Computed values

pyrite-type CdSe2, (100) surface plane; r²SCAN+rVV10; IP 5.15 eV